DFT results

At the r2SCAN, quasi-harmonic to first order level, HfTe₄ in P4/mcc, #124 shows a thermal expansion coefficient along the c axis at 300 K calculated with r2SCAN of 12.6 ×10⁻⁶ K⁻¹.